## reaction Hf(N(CH3)2)(NH2)(Cp)* → Hf(N(CH3)2)Cp(NH)* + H* on Hf/N-terminated HfN(100)
harmonic transition-state theory on optB88-vdW//rev-vdW-DF2 results
remark: the same calculation in rev-vdW-DF2 missed its lab check on barriers; the barrier may be too low, as DFT didn't follow the whole path
log10(k_f/s⁻¹) at 200 °C: 5.3
log10(k_f/s⁻¹) at 300 °C: 6.6
log10(k_f/s⁻¹) at 400 °C: 7.5
log10 of the reverse reaction rate per site in s⁻¹ at unit coverages and 300 °C: -0.7